DFT results

1. Pb₂KSbF₂ (P-6m2), P = 2 GPa: PW91 density of states N(E) averaged over approximately EF ± 0.2 eV 0.129 states/eV per atom
2. wolframite-type TaScO₄, uniaxially strained by +3% along [001]: r²SCAN lattice parameter along the a axis 4.751 angstrom, b-axis length 5.680 angstrom, unit-cell edge length c 5.279 angstrom, density 6.761 g cm⁻³, average distance from each atom to its closest neighbor 1.967 angstrom, shortest O nearest-neighbour distance 1.899 angstrom
3. Sn₂PbBaO₆ (P4/mmm), [100]–[001] shear strain: +3.6%: HSE06@PBE theoretical energy band gap 2.8 eV
4. CsBiF4 (R-3m): PBEsol (remark: doubtful: two programs disagree under PBEsol) lowest q = 0 optical phonon frequency ν_opt (minus sign if imaginary) -44.52 cm-1
5. AlBN₂ (R3m): PET-OMat-S (machine-learned potential) volume 8 A^3/atom
6. Nb₅C₂N₃ (R-3m): SevenNet-l3i5 (machine-learned potential) K0 272 GPa
7. MoWO₆ (P4/mmm): r²SCAN E_form -2.1 eV/atom
8. MoWS₃Se (P3m1), P = 1 GPa: PBE+D3(BJ) (remark: without LO-TO splitting) top zone-centre optical mode 446 cm-1